ZnGa4Al5 [P2/m], (110) surface, 6.1 Å film
functional: r2SCAN
remark: doubtful
density of states within about 0.2 eV of the Fermi level: 0.387 states/eV per atom

cubic Cs2LiCoC6N6 [Fm-3m, no. 225], neutral missing carbon atom, supercell size: 32 atoms
functional: LDA
net spin moment of the cell: 2 μB
largest spin moment on one atom: 1.596 μB

tetragonal Hf3ZrO8 [I-42m, no. 121]
functional: r2SCAN
volume: 11.0 Å³/atom

ThSi2-type yttrium disilicide, silicon-site platinum, 1 of 20 replaced
functional: r2SCAN+D3(BJ)-ATM
density of states within about 0.4 eV of the Fermi level: 0.395 states/eV per atom

monoclinic ZrTiSe3Te [Pm, no. 6], neutral antisite tellurium on the selenium sublattice (site 4 of 6), 24-atom simulation cell, with respect to the elemental phases
functional: rVV10
formation energy: 0.74 eV

trigonal Ga5AlN3As3 [P31m, no. 157], (10-10) surface, 5.3 Å thin film
functional: r2SCAN
surface energy: 0.33 J/m2

InGeI3 [Cmcm], Mn substituting for In, 1 in 6
functional: HSE06
calculated widest gap near the Fermi level: 1.879 eV
net spin moment of the cell: 4 μB
largest spin moment on one atom: 4.616 μB

MnAlTe4 [P2/m], sheet, 2 layers
functional: rev-vdW-DF2
work function: 5.26 eV

trigonal CsTlTaCl6 [P3m1, no. 156]
functional: MS2
density of states within about 0.4 eV of the Fermi level: 0.790 states/eV per atom

triclinic W2Ru3Ni [P1, no. 1]
functional: HSE06
calculated band gap: 0.00 eV

triclinic BaPtBi3 [P1, no. 1], barium-site cesium, 1 of 6 replaced
functional: PBEsol
density of states within about 0.4 eV of the Fermi level: 0.492 states/eV per atom

rhombohedral Sc4Ir2Rh [R-3m, no. 166]
functional: r2SCAN
volume: 18.6 Å³/atom